binary-encounter-Bethe (BEB) theory on G0W0 levels//ωB97X-D3(BJ) gives gaseous Fe(allyl)2 (name: bis(allyl)iron) (remark: not checked against measurements) a maximum total ionisation cross section by electron impact of 21.4 Å² and a peak position of the electron-impact ionization cross section of 75 eV.
binary-encounter-Bethe (BEB) theory on Hartree-Fock orbitals with an ωB97M-V threshold predicts that gaseous TePh2 (name: diphenyltellurium) (remark: this method missed its lab check) has a maximum total ionisation cross section by electron impact of 30.0 Å².
binary-encounter-Bethe (BEB) theory on G0W0 levels//ωB97X-D3(BJ) gives gaseous TiF2(NMe2) (name: (dimethylamido)difluorotitanium) (remark: not checked against measurements) a maximum total ionisation cross section by electron impact of 14.1 Å² and a peak position of the electron-impact ionization cross section of 88 eV.
binary-encounter-Bethe (BEB) theory on G0W0 levels//ωB97X-D3(BJ) gives gaseous MoPhF5 (name: pentafluoro(phenyl)molybdenum) (remark: not checked against measurements) a maximum total ionisation cross section by electron impact of 22.9 Å² and a peak position of the electron-impact ionization cross section of 92 eV.
binary-encounter-Bethe (BEB) theory on G0W0 levels//ωB97X-D3(BJ) gives gaseous PtF(acac) (name: (acetylacetonato)fluoroplatinum) (remark: not checked against measurements) a maximum total ionisation cross section by electron impact of 23.6 Å² and a peak position of the electron-impact ionization cross section of 82 eV.
binary-encounter-Bethe (BEB) theory on G0W0 levels//ωB97X-D3(BJ) gives gaseous WH2F3 (name: trifluorodihydridotungsten) (remark: not checked against measurements) a maximum total ionisation cross section by electron impact of 9.00 Å² and a peak position of the electron-impact ionization cross section of 100 eV.
binary-encounter-Bethe (BEB) theory on Hartree-Fock orbitals with an ωB97M-V threshold gives gaseous SiMe3(NHMe) (name: trimethyl(methylamino)silane) (remark: this method missed its lab check) a maximum total ionisation cross section by electron impact of 17.1 Å².
binary-encounter-Bethe (BEB) theory on Hartree-Fock orbitals with an ωB97M-V threshold gives gaseous SiEtCl2 (name: dichloro(ethyl)silicon) (remark: this method missed its lab check) a maximum total ionisation cross section by electron impact of 14.4 Å².
binary-encounter-Bethe (BEB) theory on G0W0 levels//ωB97X-D3(BJ) predicts that gaseous SnBrI3 (name: bromotriiodotin) (remark: this method missed its lab check) has a maximum total ionisation cross section by electron impact of 24.3 Å².
binary-encounter-Bethe (BEB) theory on G0W0 levels//ωB97X-D3(BJ) gives gaseous PtMe2(cod) (name: (1,5-cyclooctadiene)dimethylplatinum) (remark: not checked against measurements) a maximum total ionisation cross section by electron impact of 36.8 Å² and a peak position of the electron-impact ionization cross section of 70 eV.
binary-encounter-Bethe (BEB) theory on Hartree-Fock orbitals with an ωB97M-V threshold gives gaseous Nb(O)HEt2 (name: diethylhydridooxoniobium) (remark: not checked against measurements) a maximum total ionisation cross section by electron impact of 17.0 Å² and a peak position of the electron-impact ionization cross section of 76 eV.
binary-encounter-Bethe (BEB) theory on G0W0 levels//ωB97X-D3(BJ) gives gaseous GaMe2(iPr) (name: isopropyldimethylgallium) (remark: this method missed its lab check) a maximum total ionisation cross section by electron impact of 19.0 Å².
binary-encounter-Bethe (BEB) theory on Hartree-Fock orbitals with an ωB97M-V threshold predicts that gaseous SnH(OMe) (name: hydrido(methoxo)tin) (remark: this method missed its lab check) has a maximum total ionisation cross section by electron impact of 8.86 Å².
binary-encounter-Bethe (BEB) theory on Hartree-Fock orbitals with an ωB97M-V threshold gives gaseous GeCl2(OEt) (name: dichloro(ethoxo)germanium) (remark: this method missed its lab check) a maximum total ionisation cross section by electron impact of 15.3 Å².
binary-encounter-Bethe (BEB) theory on Hartree-Fock orbitals with an ωB97M-V threshold gives gaseous AlMe2Ph (name: dimethyl(phenyl)aluminium) (remark: this method missed its lab check) a maximum total ionisation cross section by electron impact of 21.6 Å².
binary-encounter-Bethe (BEB) theory on G0W0 levels//ωB97X-D3(BJ) predicts that gaseous MgS (name: magnesium monosulfide) (remark: this method missed its lab check) has a maximum total ionisation cross section by electron impact of 10.3 Å².
binary-encounter-Bethe (BEB) theory on G0W0 levels//ωB97X-D3(BJ) gives gaseous BH(OiPr) (name: hydrido(isopropoxo)boron) (remark: this method missed its lab check) a maximum total ionisation cross section by electron impact of 12.5 Å².
binary-encounter-Bethe (BEB) theory on G0W0 levels//ωB97X-D3(BJ) predicts that gaseous GaMe(OSiH3) (name: methyl(siloxo)gallium) (remark: this method missed its lab check) has a maximum total ionisation cross section by electron impact of 12.4 Å².
binary-encounter-Bethe (BEB) theory on Hartree-Fock orbitals with an ωB97M-V threshold predicts that gaseous Si(NMe2)2(OEt) (name: bis(dimethylamido)(ethoxo)silicon) (remark: this method missed its lab check) has a maximum total ionisation cross section by electron impact of 25.0 Å².
binary-encounter-Bethe (BEB) theory on G0W0 levels//ωB97X-D3(BJ) predicts that gaseous MnOCl (name: chlorooxomanganese) (remark: not checked against measurements; spin-contaminated) has a maximum total ionisation cross section by electron impact of 8.41 Å² and a peak position of the electron-impact ionization cross section of 84 eV.
binary-encounter-Bethe (BEB) theory on Hartree-Fock orbitals with an ωB97M-V threshold predicts that gaseous AsF4 (name: arsenic tetrafluoride) (remark: this method missed its lab check) has a maximum total ionisation cross section by electron impact of 6.23 Å².
binary-encounter-Bethe (BEB) theory on Hartree-Fock orbitals with an ωB97M-V threshold gives gaseous TaCl4(Me-amd) (name: tetrachloro(N,N'-dimethylacetamidinato)tantalum) (remark: not checked against measurements) a maximum total ionisation cross section by electron impact of 28.9 Å² and a peak position of the electron-impact ionization cross section of 76 eV.
binary-encounter-Bethe (BEB) theory on G0W0 levels//ωB97X-D3(BJ) predicts that gaseous Si(NEt2)(OMe)2 (name: (diethylamido)dimethoxosilicon) (remark: this method missed its lab check) has a maximum total ionisation cross section by electron impact of 27.1 Å².
binary-encounter-Bethe (BEB) theory on G0W0 levels//ωB97X-D3(BJ) predicts that gaseous Al(CF3)2 (name: bis(trifluoromethyl)aluminium) (remark: this method missed its lab check) has a maximum total ionisation cross section by electron impact of 12.8 Å².
binary-encounter-Bethe (BEB) theory on G0W0 levels//ωB97X-D3(BJ) gives gaseous Hf(NH2) (name: amidohafnium) (remark: not checked against measurements) a maximum total ionisation cross section by electron impact of 10.2 Å² and a peak position of the electron-impact ionization cross section of 52 eV.
binary-encounter-Bethe (BEB) theory on Hartree-Fock orbitals with an ωB97M-V threshold gives gaseous Hf(allyl)(NMe2)3 (name: (allyl)tris(dimethylamido)hafnium) (remark: not checked against measurements) a maximum total ionisation cross section by electron impact of 35.1 Å² and a peak position of the electron-impact ionization cross section of 74 eV.
binary-encounter-Bethe (BEB) theory on Hartree-Fock orbitals with an ωB97M-V threshold gives gaseous SiMe2(NC4H8) (name: dimethyl(pyrrolidino)silicon) (remark: this method missed its lab check) a maximum total ionisation cross section by electron impact of 21.3 Å².
binary-encounter-Bethe (BEB) theory on G0W0 levels//ωB97X-D3(BJ) gives gaseous SnH2(C2H4) (name: (ethylene)dihydridotin) (remark: this method missed its lab check) a maximum total ionisation cross section by electron impact of 11.5 Å².
binary-encounter-Bethe (BEB) theory on Hartree-Fock orbitals with an ωB97M-V threshold gives gaseous SiH3(OtBu) (name: (tert-butoxy)silane) (remark: this method missed its lab check) a maximum total ionisation cross section by electron impact of 15.6 Å².
binary-encounter-Bethe (BEB) theory on G0W0 levels//ωB97X-D3(BJ) predicts that gaseous RhF4 (name: rhodium tetrafluoride) (remark: not checked against measurements) has a maximum total ionisation cross section by electron impact of 9.35 Å² and a peak position of the electron-impact ionization cross section of 114 eV.
binary-encounter-Bethe (BEB) theory on G0W0 levels//ωB97X-D3(BJ) predicts that gaseous GaH2(OMe) (name: dihydrido(methoxo)gallium) (remark: this method missed its lab check) has a maximum total ionisation cross section by electron impact of 8.75 Å².
binary-encounter-Bethe (BEB) theory on G0W0 levels//ωB97X-D3(BJ) predicts that gaseous BCl (name: boron monochloride) (remark: this method missed its lab check) has a maximum total ionisation cross section by electron impact of 5.22 Å².